With r2SCAN+rVV10, we obtain for bare Ag(111) following sulfur adsorption, 6.9 × 10¹⁴ cm⁻² S added (lateral cell area of 0.86 nm²) (remark: a rebuilt layer, which a real surface needn't reach) a mean Bader charge before the modification (lifted surface Ag bonded to 2 S of the added atoms) of -0.02 e, a mean Bader charge after the modification (lifted surface Ag bonded to 2 S of the added atoms) of 0.35 e, a mean length of the intact back bonds to Ag before the modification (lifted surface Ag bonded to 2 S of the added atoms) of 2.883 Å and a mean length of the intact back bonds to Ag after the modification (lifted surface Ag bonded to 2 S of the added atoms) of 3.027 Å.
Calculations on Al on Ga's site next to Li on Ga's site in beta-Ga2O3 (C2/m) (charge 0, spin 1, on the Ga site with 4 O at a mean 1.84 Å and the Ga site with 6 O at a mean 2.00 Å, about C1 symmetry, nucleus: O with 3 Ga at 1.85 to 2.00 Å, 2.49 Å from the atom with the most spin) with HSE06 yield a principal ¹⁷O hyperfine value (smallest in size) of -5.12 MHz, a principal ¹⁷O hyperfine value (middle in size) of -5.22 MHz, a principal ¹⁷O hyperfine value (largest in size) of -39.0 MHz and a core-polarization part of the isotropic ¹⁷O hyperfine coupling of 9.52 MHz.
Calculations on an extra Ni atom in amorphous MgSiO3 (charge +1, mean over cells' lowest sites) with r2SCAN (remark: this method missed its lab check; a learned potential made the glass) yield a distance from Ni to its nearest atom of 1.95 Å.
Calculations on INT1 of H2O2 oxidation of the Si-Sn bond in the SiGeSn cluster model SiF3-SnH3 in water (3 further explicit waters, etchant at 1 mol/L, multistep oxidation; at this point: adduct) with B3LYP-D4/C-PCM yield a Si-Sn distance (bond to the leaving group) of 2.606 Å, a Si-O distance (new bond) of 1.797 Å and an angle between the new bond and the bond to the leaving group of 85 degrees.
Calculations on the gas-phase ligand exchange ZrH2F2 + SiH4 → ZrH3F + SiH3F with transition-state theory with Eckart tunneling on ωB97M-V//ωB97X-D3(BJ) (remark: not checked against measurements) yield a log10 of the rate constant in cm³ molecule⁻¹ s⁻¹ (100 °C, high-pressure limit) of -27.7, a log10 of the rate constant in cm³ molecule⁻¹ s⁻¹ (200 °C, high-pressure limit) of -24.7, a log10 of the rate constant in cm³ molecule⁻¹ s⁻¹ (300 °C, high-pressure limit) of -22.7 and a log10 of the rate constant in cm³ molecule⁻¹ s⁻¹ (400 °C, high-pressure limit) of -21.2.
Calculations on an ordered monolayer of the phosphonic acid C4H11O3P (R-PO(OH)2 → RPO3H* + ½ H2, R = butyl) on bare θ-TaN(0001), ending in Ta with rev-vdW-DF2 (remark: not checked against measurements; the uncoated surface has a lower, rebuilt form; a small difference, which magnifies errors; at one density or more, a head's P has sunk onto the metal, so it's no plain phosphonate; at one density or more, a proton has passed between the heads, so the equation gives their average form; at one density or more, a packing that reacted further is lower, so the layer may not last) yield a reaction energy per added molecule (on going from 3.36 to 3.84 per nm², negative if favourable) of -6.2 eV.
With r2SCAN+rVV10, we obtain for the reaction H2S(g) → S(surface) + H2(g) on bare Mo(211) following sulfur adsorption, 1.0 × 10¹⁴ cm⁻² S added (lateral cell area of 0.97 nm²) (remark: this method missed its lab check; r2SCAN+rVV10's magnetism here may be an artefact) a mean reaction energy (from zero up to this coverage) of -2.91 eV.
With HSE06 ΔSCF on r2SCAN+rVV10 geometries, we obtain for an O atom (bonded to H and O, and to Hf of the surface; donating an H bond to F, donating an H bond to O; one of 2 alike) of intact adsorbed H2O2 on monoclinic HfO2 with a fluorinated (001) face carrying bridging fluorine at an areal density of 7.6 nm⁻² (adsorbed at a surface density of 0.95 × 10¹⁴ per cm²) (remark: not checked against measurements; one of several forms of this termination; the surface is metastable, as it has a lower form; less sure, as electrons probably drifted into a level that the hole pulls down) a core-level O 1s binding-energy shift (relative to O bonded to H and O in gaseous H2O2) of -0.41 eV.
Calculations on a Ga atom (bonded to 4 O; 3.67 Å from the defect) at an O vacancy holding one H (charge -1; as H on metal; the missing O was bonded to 3 Ga; nearest metals Ga at 2.0 Å, Ga at 2.0 Å, Ga at 2.6 Å, In at 3.2 Å and Ga at 3.3 Å) in In-Ga-O in the amorphous phase (In:Ga at. ratio 1:2) with r2SCAN (remark: such values missed their lab check; a learned potential made the glass; metals trap two of the electrons, and in HSE06 such forms are almost never as stable as charge +1) yield a quadrupole coupling C_Q of ⁷¹Ga of -18.5 MHz and a field-gradient asymmetry η of 0.57.
Calculations on gaseous Co(Me-amd)(C2H5) (Me-amd: N,N'-dimethylacetamidinate) with PBE0-D3(BJ)//ωB97X-D3(BJ) (remark: a ground state's spin is unsure) yield an energy of the doublet relative to the quartet of 30.5 kJ/mol.
With G0W0@ωB97X-D3(BJ)//ωB97X-D3(BJ), we obtain for gaseous SiH2(nBu) (name: butyldihydridosilicon) (remark: not checked against measurements) a binding energy of occupied level 7 (counted from the highest, with levels of like energy grouped) of 13.3 eV, a binding energy of occupied level 8 (counted from the highest, with levels of like energy grouped) of 14.2 eV, a binding energy of occupied level 9 (counted from the highest, with levels of like energy grouped) of 14.9 eV, a binding energy of occupied level 10 (counted from the highest, with levels of like energy grouped) of 15.9 eV, a binding energy of occupied level 11 (counted from the highest, with levels of like energy grouped) of 16.8 eV and a binding energy of occupied level 12 (counted from the highest, with levels of like energy grouped) of 17.2 eV.
Calculations on crystalline InAlP2 (P-4m2) with 6.8×10²⁰ cm⁻³ of Mg impurities at 6.25% In-site occupancy (ordered alloy, neutral dopants in a periodic supercell, undoped r2SCAN lattice parameters, without SOC) with TASK on r2SCAN geometries (remark: not checked against measurements) yield a Fermi level below the valence band edge (undoped host with as many holes in jellium) of 0.218 eV.